Computed values

We ran r2SCAN on β-NbNO and found that its d_min(N–first shell) is 2.045 Å and its maximum first-shell bond length around nitrogen is 2.203 Å.

When Ba2N2F (space group C2/c) is calculated with r2SCAN, the d_min(N–first shell) is 1.283 Å and the maximum first-shell bond length around nitrogen is 1.283 Å.

When ZnN6 (space group C2, monoclinic) is calculated with r2SCAN, the d_min(N–first shell) is 1.133 Å and the maximum first-shell bond length around nitrogen is 1.222 Å.

When GaAlN2 (space group Cm, monoclinic) is calculated with r2SCAN, the d_min(N–first shell) is 1.883 Å and the maximum first-shell bond length around nitrogen is 1.953 Å.

We ran HSE06 on PNO (space group Cc, monoclinic) and found that its d_min(N–first shell) is 1.549 Å and its maximum first-shell bond length around nitrogen is 1.551 Å.

When AgNCO (space group P21/m, monoclinic) is calculated with r2SCAN+D3(BJ), the d_min(N–first shell) is 1.198 Å and the maximum first-shell bond length around nitrogen is 1.198 Å.